First-principles data

RPBE on r2SCAN geometries predicts that vacancy-assisted Fe migration in hexagonal Zr [P63/mmc, No. 194] (replacing zirconium, with a zirconium-site vacancy as its partner) (remark: not checked against measurements) has a migration energy in the (001) plane of 0.68 eV, an upper bound on the barrier to 3D long-range migration, Em of 0.68 eV, a peak energy of the highest impurity–vacancy exchange step, measured from the most strongly bound impurity–vacancy pair of 0.70 eV and a solute–vacancy binding energy (positive = attractive) of 0.05 eV.
DFT-r2SCAN predicts that Au migration by the vacancy mechanism in Ru2Al3 [I4/mmm] (on Ru's site, paired with a vacancy of Ru) (remark: not checked against measurements; an upper bound; activation energies built on it missed their lab check) has a migration energy in the (001) plane of 3.48 eV, an upper bound on the barrier to 3D long-range migration, Em of 6.89 eV and a peak energy of the highest impurity–vacancy exchange step, measured from the most strongly bound impurity–vacancy pair of 2.52 eV.
RPBE predicts that substitutional Cu–V_Ru pair diffusion along the Σ3 (112)[1-10] symmetric tilt grain boundary in CsCl-type RuAl (remark: not checked against measurements) has a migration energy along [1-10] of 2.19 eV.
DFT-r2SCAN gives Br diffusing interstitially in AlAs (aluminum arsenide) (path: the lowest for long-range travel, charge +1) (remark: not checked against measurements) a migration barrier of 1.24 eV, a migration volume (positive if pressure raises the barrier) of 4.7 Å³, a dE_m/dε for in-plane biaxial strain, (001) plane (ε > 0 in tension, min. over orientations) of -70 meV/%, a strain derivative of the migration barrier for biaxial strain in the (001) plane (tensile positive), maximum over orientations of 71 meV/%, a (∂Em/∂ε)_min over orientations, uniaxial stress along [110], tension positive of -39 meV/% and a highest change in migration barrier per unit tensile strain over all orientations, uniaxial stress along [110] of 35 meV/%.
RPBE gives F_i migration along the (113) twin boundary of C54-phase TiSi2 (in the a<b<c setting) (remark: not checked against measurements; some host atoms leave their sites in the lowest form) a migration energy along [1-10] of 1.39 eV, a migration barrier in the plane, perpendicular to [1-10] of 1.52 eV, a lowest activation energy for migration along the boundary minus that in the bulk of 1.12 eV and a migration barrier in the easiest direction minus the bulk's, plus the segregation energy of -1.25 eV.
PBEsol on r2SCAN geometries gives vacancy-assisted Si migration in cubic NbC (niobium carbide) [Fm-3m, No. 225] (replacing niobium, with a niobium-site vacancy as its partner) (remark: not checked against measurements; the ideal crystal is unstable in this method; activation energies built on it missed their lab check) a 3D migration barrier of 3.89 eV and a peak energy of the highest impurity–vacancy exchange step, measured from the most strongly bound impurity–vacancy pair of 1.52 eV.
DFT-PBEsol gives diffusion of the F interstitial or interstitialcy along the Σ5 (310)[001] symmetric tilt grain boundary in rock-salt TiN (remark: not checked against measurements) a migration energy along [001] of 2.25 eV.
RPBE gives diffusion of the pair of substitutional S and a vacancy on Si sites in bulk tetragonal MoSi2 (remark: the same calculation in r2SCAN missed its lab check) a migration energy of 1.05 eV.
optB86b-vdW on r2SCAN geometries predicts that vacancy-assisted Au migration in cubic HfC (hafnium carbide) [Fm-3m, No. 225] (replacing hafnium, with a hafnium-site vacancy as its partner) (remark: not checked against measurements; an upper bound; a lower path may be missing; activation energies built on it missed their lab check) has a 3D migration barrier of 4.67 eV and a peak energy of the highest impurity–vacancy exchange step, measured from the most strongly bound impurity–vacancy pair of 4.64 eV.
DFT-PBEsol gives diffusion of the pair of substitutional S and a vacancy on Si sites in bulk MnP-type NiSi (remark: not checked against measurements) a migration energy of 1.56 eV.
RPBE on r2SCAN geometries gives V(Al) migration in cubic intermetallic RhAl [Pm-3m, No. 221] (diffusion of the material's own atoms) (remark: not checked against measurements; activation energies built on it missed their lab check) a 3D migration barrier of 1.92 eV.
PBEsol on r2SCAN geometries predicts that Bi migration by the vacancy mechanism in TaN [P-6m2] (on Ta's site, paired with a vacancy of Ta) (remark: not checked against measurements; a structure wasn't relaxed in its final electronic state; activation energies built on it missed their lab check) has a migration energy in the (001) plane of 3.96 eV, an upper bound on the barrier to 3D long-range migration, Em of 4.27 eV and a peak energy of the highest impurity–vacancy exchange step, measured from the most strongly bound impurity–vacancy pair of 1.96 eV.
optB86b-vdW on r2SCAN geometries predicts that Rh diffusing interstitially in hexagonal TaB2 (tantalum boride) [P6/mmm, No. 191] (remark: not checked against measurements) has a migration energy in the (001) plane of 4.02 eV, an upper bound on the barrier to 3D long-range migration, Em of 4.17 eV, a transition-state solution energy of Rh, highest saddle, vs. elemental bulk Rh of 9.60 eV, an energy of the true interstitial relative to the lowest-energy configuration, in which it occupies a host site of 3.86 eV and a direct interstitial hopping barrier (no intermediate substitutional configuration) of 0.18 eV.
DFT-r2SCAN gives Ca migration by the interstitial mechanism in CuAu-I ordered InGaAs2 [P-4m2] (an ordered alloy, path: the lowest for long-range travel within one plane, charge +2) (remark: not checked against measurements) a migration barrier of 1.24 eV.
DFT-r2SCAN predicts that substitutional Cl–V_Ir pair diffusion along the Σ3 (111)[1-10] symmetric tilt grain boundary in CsCl-type IrAl (remark: not checked against measurements; a lower path may exist) has a migration energy along [1-10] of 3.22 eV, a migration energy along [11-2] of 3.22 eV, a lowest activation energy for migration along the boundary minus that in the bulk of -1.69 eV and a migration barrier in the easiest direction minus the bulk's, plus the segregation energy of -4.54 eV.
DFT-r2SCAN predicts that vacancy-assisted Y migration in cubic ZrN (zirconium nitride) [Fm-3m, No. 225] (replacing zirconium, with a zirconium-site vacancy as its partner) (remark: not checked against measurements; activation energies built on it missed their lab check) has a 3D migration barrier of 4.39 eV and a peak energy of the highest impurity–vacancy exchange step, measured from the most strongly bound impurity–vacancy pair of 4.08 eV.